Calculated properties

* corundum (alumina), Ga atom occupying an Al lattice site, charge +1, spin 1/2, about C1 symmetry, nucleus: Al with 6 O at 1.82 to 2.00 Å, 1.85 Å from the atom with the most spin: r2SCAN on HSE06 geometries (remark: the isotropic part lacks core polarization) isotropic hyperfine parameter a for ²⁷Al -21.3 MHz, ²⁷Al dipolar hyperfine coupling b (A∥ = a_iso + 2b) 0.52 MHz
* wurtzite AlN (P63mc), Ge on N's site, charge +2, spin 3/2, about C3v symmetry, nucleus: Al with 4 N at 1.85 to 1.94 Å and 1 Al at 2.61 Å, 4.63 Å from the atom with the most spin, mean of 3 alike: r2SCAN on HSE06 geometries (remark: the isotropic part lacks core polarization) isotropic hyperfine parameter a for ²⁷Al 4.44 MHz, ²⁷Al dipolar hyperfine coupling b (A∥ = a_iso + 2b) 0.82 MHz